| crystal | case | method | remark | result |
|---|---|---|---|---|
| amorphous ternary oxide containing indium and gallium in a mole ratio of 2 to 1 | Ga atom (bonded to 4 O; 3.44 Å from the defect) at an O vacancy (charge +2; the missing O was bonded to 3 In and 1 Ga; nearest metals In at 2.1 Å, Ga at 2.1 Å, In at 2.4 Å, In at 2.7 Å and Ga at 3.1 Å) | r²SCAN | such values missed their lab check; a learned potential made the glass | gallium-71 quadrupolar coupling C_Q 28.2 MHz; ηQ 0.10 |
| zirconium-doped wurtzite AlN (6.25% of the cation sites) with 2.08% compensating cation vacancies | (0001)-oriented film at -3% biaxial strain, single Al44Zr3N48 special quasirandom structure | r²SCAN+rVV10 | - | mean Al charge state from Bader partitioning, positive for electron loss 2.50 e; mean Zr charge state from Bader partitioning, positive for electron loss 2.28 e; mean N charge state from Bader partitioning, positive for electron loss -2.44 e |